Calculated properties

reduced-density amorphous InGaZnO4 (ρ = 5.24 g cm⁻³), O atom (bonded to 1 In, 1 Ga and 1 Zn; 3.39 Å from the defect) at an O vacancy (charge 0; the missing O was bonded to 2 In, 1 Ga and 1 Zn; nearest metals Ga at 1.6 Å, Zn at 1.7 Å, In at 2.5 Å, In at 3.2 Å and Ga at 3.8 Å) by HSE06 on r2SCAN geometries (remark: such values missed their lab check; a learned potential made the glass) -> oxygen-17 quadrupolar coupling C_Q 5.43 MHz
amorphous InGaZnO_x (In/Ga/Zn molar ratio 1/3/6), O atom (bonded to 1 In, 1 Ga and 2 Zn at 2.01 to 2.26 Å), defect-free, quenched sample 2 by HSE06 on r2SCAN geometries (remark: such values missed their lab check; a learned potential made the glass) -> oxygen-17 quadrupolar coupling C_Q 2.50 MHz